DFT results

Compound; Case; Theory; Remark; Result
a-SiO₂ (4.1 OH/nm²); reaction OH* + iPrOH → OiPr* + H2O (iPrOH = isopropanol), lateral cell area 1.45 nm², under 10 Pa of gas; transition-state theory on ωB97M-V//r2SCAN+rVV10; "r2SCAN+rVV10 missed its lab check on sticking probabilities; one patch of a glass that a learned potential made; the slab has a lower form"; "Arrhenius activation energy for reaction from the adsorbed state (250 °C) 1.44 eV; log10 of the first-order rate constant for reaction of the adsorbed species, in s⁻¹, at 250 °C -2.3; log10 of the rate constant of the reverse reaction in s⁻¹ at 250 °C 3.9; log10 of the reactive uptake coefficient at 250 °C -10.3"
amorphous Si₃N₄ surface with 4.3 NH₂ nm⁻² and 4.3 NH nm⁻²; reaction Ru(dmbd)(CO)3 → Ru(dmbd)(CO)2* + CO (Ru(dmbd)(CO)3 = tricarbonyl(2,3-dimethylbutadiene)ruthenium), lateral cell area 1.16 nm², under 10 Pa of gas; transition-state theory on optB88-vdW//r2SCAN+rVV10; "r2SCAN+rVV10 missed its lab check on sticking probabilities; its edge-sharing tetrahedra may be unusually reactive; one patch of a glass that a learned potential made; the slab has a lower form"; "Arrhenius activation energy for reaction from the adsorbed state (250 °C) 1.65 eV; log10 of the first-order rate constant for reaction of the adsorbed species, in s⁻¹, at 250 °C -2.2; log10 of the rate constant of the reverse reaction in s⁻¹ at 250 °C 4.2; log10 of the reactive uptake coefficient at 250 °C -12.3"
clean ruthenium (0001) surface; "reaction AlEt3 → AlEt2* + Et* (AlEt3 = triethylaluminium) at a full inhibitor layer of (dimethylamino)trimethylsilane (bound by SiMe3(NMe2) → SiC5H14N* + ½ H2; 1.9 per nm²), lateral cell area 1.57 nm², under 10 Pa of gas"; transition-state theory on optB88-vdW//r2SCAN+rVV10; "not checked against measurements; from a constrained structure, not a true saddle; the inhibitors move aside, over an unknown barrier; the top may be a constrained point on the way into the layer; with estimated vibrations"; "Arrhenius activation energy for reaction from the adsorbed state (250 °C) 1.03 eV; log10 of the first-order rate constant for reaction of the adsorbed species, in s⁻¹, at 250 °C 4.6; log10 of the rate constant of the reverse reaction in s⁻¹ at 250 °C 2.7; log10(r_fwd / s⁻¹) per site at 250 °C, reverse reaction neglected -1.0"
a-Al₂O₃ (7.2 OH/nm²); "reaction O-H* + MoO2Cl2 → O-MoO2Cl* + HCl at a full inhibitor layer of ethanethiol (bound by EtSH + OH* → C2H5S* + H2O; 4.5 per nm²), less one molecule per cell,, lateral cell area 1.11 nm², under 10 Pa of gas"; transition-state theory on rev-vdW-DF2//r2SCAN+rVV10; "not checked against measurements; one patch of a glass that a learned potential made; the slab has a lower form; with estimated vibrations"; "Arrhenius activation energy for reaction from the adsorbed state (400 °C) 0.57 eV; log10 of the first-order rate constant for reaction of the adsorbed species, in s⁻¹, at 400 °C 9.0; log10 of the rate constant of the reverse reaction in s⁻¹ at 400 °C 11.1; log10 of the reactive uptake coefficient at 400 °C -1.9"
bare W(110); "reaction Hf(OtBu)4 → C16H35HfO4* + H* (by C-H scission; Hf(OtBu)4 = tetrakis(tert-butoxo)hafnium) at a full inhibitor layer of 3-hexyne (bound by hexyne → C6H9* + ½ H2; 3.4 per nm²), less one molecule per cell,, 1.48 nm² cell, gas at 10 Pa"; transition-state theory on optB88-vdW//r2SCAN+rVV10; "not checked against measurements; an unconfirmed saddle; its electronic state is in doubt; with estimated vibrations"; "Arrhenius activation energy for reaction from the adsorbed state (250 °C) 1.06 eV; log10 of the first-order rate constant for reaction of the adsorbed species, in s⁻¹, at 250 °C -0.4"
clean (100)-oriented TiN surface; "reaction [C4H9S]* + Ru(dmbd)(CO)3 → [C4H9S]Ru(dmbd)(CO)2* + CO (Ru(dmbd)(CO)3 = tricarbonyl(2,3-dimethylbutadiene)ruthenium) at a full inhibitor layer of butanethiol (bound by BuSH → C4H9S* + ½ H2; 5.6 per nm²), lateral cell area 1.78 nm², under 10 Pa of gas"; transition-state theory on optB88-vdW//r2SCAN+rVV10; "not checked against measurements; from a constrained structure, not a true saddle; its electronic state is in doubt; the reference layer relaxed to a lower form; with estimated vibrations"; "Arrhenius activation energy for reaction from the adsorbed state (250 °C) 5.18 eV; log10 of the first-order rate constant for reaction of the adsorbed species, in s⁻¹, at 250 °C -38.8"